Computed values

With GGA-PBEsol, we obtain for Y₂NiAl₄Si₂ (space group I4/mmm, No. 139) (remark: without LO-TO splitting) a highest Γ-point phonon frequency of 403 1/cm.

With BLYP, we obtain for Nb2CSb (space group R-3m) (remark: doubtful: it includes the strain energy of another functional's geometry) a formation energy per atom of -0.31 eV atom⁻¹.

Calculations on Ga2GeS (space group I-42d) with r²SCAN yield a formation energy per atom of -0.39 eV atom⁻¹.

With HSE, we obtain for a neutral Ba vacancy (site 2 of 2) in KBa₂TlI₆ (space group R3, No. 146) (30-atom cell) a computed widest DOS gap near the Fermi level E_F of 3.088 eV and a computed E_gap (HOMO-LUMO) of 1.634 eV.

Calculations on a neutral Hf-on-Zn antisite (site 1 of 3) in Hf4AuZn3 (space group Pmm2) (32-atom cell, from the pure elements) with PET-OMAD-S (machine-learned potential) yield a defect formation energy of 1.31 eV.

Calculations on Co3Cu3Sn2 (space group Pmmm) with GGA-PBEsol yield a lattice parameter a of 3.763 Å, a length of lattice vector b of 3.791 Å, a c-axis lattice parameter of 7.223 Å, a theoretical density of 9.749 g cm⁻³, a mean nearest-neighbour distance of 2.604 Å and a mean bond length at the Co site for 12-fold coordination of 2.630 Å.

With r2SCAN+rVV10, we obtain for Cl substituting for S (next to 1 Ti) in Ti2Sn3S6Se4 (space group P-1) (1 in 12) (remark: doubtful: it includes the strain energy of another functional's geometry) a substitutional energy of -1.19 eV.

Calculations on the (10-10) surface of Pd5AgSn3 (space group P63/mcm) (13.7 Å film) with HSE12s yield a computed bandgap of 0.00 eV.

With r2SCAN+rVV10, we obtain for Fe substituting for V in TaNb4VN6 (space group R3) (1 in 4) a substitutional energy of 2.20 eV.

Calculations on a (112̄0) slab of potassium hexafluoroiridate(V) (KIrF₆) (space group R3̄m, No. 166) (15.2 Å film) with GGA-PBEsol yield a surface energy σ of 0.06 J/m^2.

Calculations on a C substitutional on N (site 5 of 6) in HfZr₄NbN₆ (space group P3m1, No. 156) (1 in 18) with r2SCAN+D3(BJ) (remark: doubtful) yield a substitutional energy of 1.06 eV.

With GGA-PBEsol, we obtain for a neutral native Sn interstitial in Mg₄Sn₃ (space group Immm, No. 71) (35-atom cell) a density of states N(E) averaged over approximately E_F ± 0.4 eV of 0.379 states/eV per atom.

Calculations on a (1 0 0) slab of Cd₂ZnS₃ (space group Pmn2₁, No. 31) (8.0 Å film) with r2SCAN+D4 yield an E_vac − E_CBM of 3.98 eV.

With rVV10, we obtain for a two-dimensional crystal of MgSnGe₂O₆ (space group R3, No. 146) (3 layers) (remark: doubtful: this method may have relaxed the cell to another structure than the given one) a cleavage energy E_cl of 0.52 J/m^2.

Calculations on ordered ZrTe₀.₂₅S₁.₇₅ (space group Cm, No. 8) with rVV10 yield an atomic volume of 24.6 A^3/atom.

With HISS, we obtain for a (1 0 0) slab of MoNi₂Si₂ (space group P4/mbm, No. 127) (6.7 Å film) a density of states N(E) averaged over approximately E_F ± 0.2 eV of 0.324 states/eV per atom.

Calculations on a N substitutional on O (next to 4 Lu) in Lu₂Ir₂O₇ (space group Fd3̄m, No. 227) (1 in 28) with r²SCAN yield a lattice parameter a of 10.07 Å, an average nearest-neighbor distance at the 4-coordinate dopant site of 2.139 Å and a volumetric strain based on volume per atom of 0.337 %.

With MACE-MPA-0 (machine-learned potential), we obtain for K2TlPO4 (space group Imm2) an incompressibility of 32 GPa.

Calculations on a Ga substitutional on In in Ti₅In₂ (space group C2/m, No. 12) (1 in 8) with GAM yield a density of states N(E) averaged over approximately E_F ± 0.4 eV of 1.162 states/eV per atom.

Calculations on the (100) surface of NiTi (space group P21/m) (8.4 Å film) with r²SCAN yield an electron work function of 3.10 eV.

Calculations on a sheet of Ga2SeS (space group R3m) (2 layers) with LDA yield a conduction-band effective mass of 0.40 m0.

Calculations on a (0 1 0) slab of Co₂Pt₄CuAl (space group Cm, No. 8) (4.1 Å film) with HSE (remark: doubtful: it includes the strain energy of another functional's geometry) yield a surface energy σ of 1.78 J/m^2.

With HSE, we obtain for a Cu substitutional on Fe in Sr₂FeNiO₆ (space group Fm3̄m, No. 225) (1 in 4) a max. atomic spin moment m_s of 3.368 μ_B.

With r2SCAN+D3(BJ), we obtain for a neutral native Te interstitial in Sr₃Sb₂S₄Te₂ (space group R3̄m, No. 166) (33-atom cell) a largest displacement magnitude among host-lattice atoms of 1.093 Å.